Formula; System; Method; Remark; Result
α-cristobalite SiO2(101) with 4.9 single silanols per nm²; "O atom (in Cl3HOW; bonded to H and W) of the adsorbed product of the step O-WCl4* + H2O → O-WCl3(OH)* + HCl (earlier: WCl5 binds at O-H and loses Cl as HCl), coverage 0.61 per nm²"; r²SCAN ΔSCF on r²SCAN+rVV10 geometries; "not checked against measurements; the product may have lower forms; less sure, as electrons probably drifted into a level that the hole pulls down"; "XPS chemical shift of O 1s vs. O bonded to 2 H in H₂O(g) -1.86 eV; final-state relaxation contribution to the O 1s chemical shift from oxygen bonded to 2 hydrogen atoms in the free H₂O molecule -3.24 eV"
the reaction RuCl2(CO)3(g) + 1/2 N2H4(g) → Ru(s) + 3 CO(g) + 1/2 N2(g) + 2 HCl(g); -; CCSD(T) with measured sublimation enthalpies; -; ΔH(298 K) of reaction 0.43 eV
NO adsorbed on Si-terminated Mo3Si(110); -; optB88-vdW//rev-vdW-DF2; the same calculation in rev-vdW-DF2 missed its lab check; "energy of adsorption (negative = exothermic) -2.32 eV; formation energy relative to NH₃(g), H₂O(g) and H₂(g) 1.78 eV"
otherwise H-covered Si(001)-(2×1) with SB steps (rebonded); reaction AsH3(g) → AsH2* + H* (dissociative adsorption) at the two atoms of the upper terrace's last dimer (bare Si and bare Si), 4.73 nm² surface cell; rev-vdW-DF2//r²SCAN+rVV10; not checked against measurements; "precursor-state adsorption energy before reaction (negative = bound) -0.57 eV; overall reaction energy, from the separated reactants to the product -2.29 eV"
reaction CH₂C(C)CCH* → CH₂CC* + CHC* on Ru/Si-terminated CsCl-type RuSi(110); -; optB88-vdW//rev-vdW-DF2; the same calculation in rev-vdW-DF2 missed its lab check; activation energy from the adsorbed reactant 1.33 eV
Mo single atom + V_S(top) in free-standing 1H-TaS₂ monolayer; -; r²SCAN+rVV10 on rev-vdW-DF2 geometries; "not checked against measurements; a trap on the path costs more to leave; from below, a trap on the path costs more to leave; noisy, as this method makes the sheet falsely magnetic"; "top-to-bottom penetration barrier (Eb) from the as-landed adsorbed state 2.09 eV; crossing barrier from the lower face to the upper face, with the landed adatom as initial state 2.06 eV"
hexagonal Laves phase TaCr₂; r²SCAN geometry; PBEsol + Boltzmann transport with a constant mean free path; not checked against measurements; "transverse Lorentz-force magnetoresistance Δρ/ρ (mean over three axes, B × MFP = 100 T nm) 1.2 %; transverse Lorentz-force magnetoresistance Δρ/ρ (mean over three axes, B × MFP = 1000 T nm) 30 %; longitudinal orbital MR ratio [ρ(B) − ρ(0)]/ρ(0) at Bℓ = 100 T nm, three-axis mean 0.41 %; longitudinal orbital MR ratio [ρ(B) − ρ(0)]/ρ(0) at Bℓ = 1000 T nm, three-axis mean 7.7 %"
amorphous mixed oxide of indium, gallium and zinc in the atomic proportions 1:2:1; "O atom (bonded to 1 In and 3 Ga; 3.91 Å from the defect) at an O vacancy holding two H (charge 0; as two H on metals; the missing O was bonded to 1 In, 2 Ga and 1 Zn; nearest metals Zn at 1.9 Å, Ga at 2.0 Å, In at 2.2 Å, Ga at 3.0 Å and Ga at 3.2 Å)"; HSE06 on r²SCAN geometries; "such values missed their lab check; a learned potential made the glass; includes a lasting rearrangement of the glass"; ¹⁷O quadrupole coupling constant (C_Q) 4.48 MHz